DFT results

zinc-blende ZnSe [F-43m], +1% biaxial strain in the (001) plane | HSE06@PBE | calculated E$_g$^dir 2.296 eV; vs experimental value: unstrained ZnSe (F-43m): band gap = 2.8 eV (bulk)
Cs2PbCl6 [Fm-3m], +2.4% biaxial strain in the (001) plane | HSE06 | calculated E$_g$^dir 2.553 eV
lithium borocarbide [#194], +1% [1-100] uniaxial strain, lateral dimensions fixed | PBE | calculated E$_g$^dir 1.349 eV
BaCu2S2 [I4/mmm], +1% biaxial strain in the (001) plane | HSEsol | calculated E$_g$^dir 1.155 eV; vs experimental value: unstrained BaCu2S2 (α, Pnma): band gap = 2.3 eV
cesium hexachlorogermanate [#225] | r2SCAN | calculated E$_g$^dir 2.659 eV
CaAlSiH [#156], biaxial ε$_∥$ = -1%, (0001) plane | GW (G₀W₀@PBE) | calculated E$_g$^dir 1.719 eV
TiSiC$_2$ [#115], biaxial ε$_∥$ = -3%, (110) plane | LDA (remark: doubtful: the gap is so narrow that the bands may be crossed or inverted) | calculated E$_g$^dir 0.131 eV
germanium carbide [#166] | GLLB-SC | calculated E$_g$^dir 2.044 eV
A-type yttria | HSE06@PBE | calculated E$_g$^dir 6.362 eV; vs experimental value: Y2O3 (Ia-3): band gap = 5.8 eV
sodium bromide [#225], same cell size and shape as NaCl | GW (G₀W₀@PBE) | calculated E$_g$^dir 7.402 eV; vs experimental value: unstrained NaBr (rock salt, Fm-3m): band gap = 7.1 eV (mostly low-temperature values)
magnesium silicide [#225], -0.75% [110] uniaxial strain | PBE | calculated E$_g$^dir 1.845 eV; vs experimental value: unstrained Mg2Si (fluorite, Fm-3m): smallest direct gap = 2.1 eV (Γ15 to Γ1 transition, from optical spectra)
wurtzite silver iodide, at 4 GPa | PBE0 | calculated E$_g$^dir 2.715 eV; vs experimental value: AgI (wurtzite, P63mc) at ambient pressure: band gap = 2.8 eV (300 K)